Computed values

When a sheet of CdBr2 (on the lattice of HgBr2) is calculated with r2SCAN, the average nearest-neighbour interatomic distance is 2.627 Å, the vertical distance between the top and bottom atoms is 3.223 Å and the average Cd-site bond length (4 nearest neighbors) is 2.627 Å.
When Sr2ZrGeO6 (#225) (fixed Sr2ZrSnO6 cell) is calculated with r2SCAN, the average nearest-neighbour interatomic distance is 2.173 Å and the average Ge-site bond length (6 nearest neighbors) is 1.968 Å.
We ran r2SCAN on ZrTiNb2N4 (#160) (+2% biaxial strain in (0001), no Poisson relaxation) and found that its average nearest-neighbour interatomic distance is 2.217 Å, its d_min(Zr–first shell) is 2.263 Å and its distance from zirconium to the furthest atom in its first coordination sphere is 2.288 Å.
When WTi3Se3Te5 (#156) (fixed WMo3Se3Te5 cell) is calculated with rev-vdW-DF2, the average nearest-neighbour interatomic distance is 2.663 Å and the average Ti-site bond length (6 nearest neighbors) is 2.659 Å.
We ran PBE on In3AlGa2P3As3 (P31m) (+1% biaxial strain in the (0001) plane, other dimensions held) and found that its average nearest-neighbour interatomic distance is 2.519 Å, its d_min(P–first shell) is 2.492 Å and its distance from phosphorus to the furthest atom in its first coordination sphere is 2.596 Å.
We ran PBEsol on AlB2-type niobium diboride (#191) (+2% axial strain along [0001] at fixed cross-section) and found that its average nearest-neighbour interatomic distance is 2.008 Å, its d_min(Nb–first shell) is 2.451 Å and its distance from niobium to the furthest atom in its first coordination sphere is 2.451 Å.
When RbGaCuN2 (#115) (fixed RbScCuN2 cell) is calculated with LDA, the average nearest-neighbour interatomic distance is 2.212 Å and the average Ga-site bond length (4 nearest neighbors) is 1.994 Å.
When RuCoNi2Si8 (#8) (strained +3.6% in shear between [100] and [010]) is calculated with PBE, the average nearest-neighbour interatomic distance is 2.334 Å, the d_min(Si–first shell) is 2.310 Å and the distance from silicon to the furthest atom in its first coordination sphere is 2.969 Å.
We ran PBE on HgZnO2 (#65) (+3.6% axial strain along [100] at fixed cross-section) and found that its average nearest-neighbour interatomic distance is 2.083 Å, its d_min(Zn–first shell) is 2.008 Å and its distance from zinc to the furthest atom in its first coordination sphere is 2.034 Å.
When Ta3WVC5 (#44) (+2% biaxial strain in (001), no Poisson relaxation) is calculated with PBEsol, the average nearest-neighbour interatomic distance is 2.196 Å, the d_min(C–first shell) is 2.169 Å and the distance from carbon to the furthest atom in its first coordination sphere is 2.244 Å.
When Pb2Si6C7Ge (P3m1) (-3.6% biaxial strain in the (0001) plane, other dimensions held) is calculated with rev-vdW-DF2, the average nearest-neighbour interatomic distance is 1.987 Å, the d_min(C–first shell) is 1.839 Å and the distance from carbon to the furthest atom in its first coordination sphere is 2.313 Å.
When Ti2SiPb (#187) (-1.5% biaxial strain in (0001), no Poisson relaxation) is calculated with PBEsol, the average nearest-neighbour interatomic distance is 2.597 Å, the d_min(Ti–first shell) is 2.483 Å and the distance from titanium to the furthest atom in its first coordination sphere is 2.483 Å.